First-principles data

GGA-PBEsol predicts that monoclinic CsGaTe2 (C2/c) (under biaxial strain of -1% in the (010) plane) (remark: doubtful) has a directionally averaged hole effective mass (harmonic mean) of 0.730 m_0.
PBE+D3(BJ) gives tetragonal KLiHI (P4mm) (under biaxial strain of +1.5% in the (100) plane) (remark: doubtful) a directionally averaged hole effective mass (harmonic mean) of 0.632 m_0.